Simulation summary

Compound, Method, Remark, "Standard deviation over samples of the transition level (+1/-1, between each charge's most stable site, counting only the hydride at -1) [eV]", "Standard deviation over samples of the transition level (+1/-1, between each charge's most stable site) [eV]"
interstitial H in amorphous In-W oxide (In:W = 5:1), HSE06 (relaxed in HSE06), "a learned potential made the glass; not checked against measurements; the RPA puts such levels lower in energy; single trapped electrons weren't searched, and may be lower in hybrids", 0.08, 0.11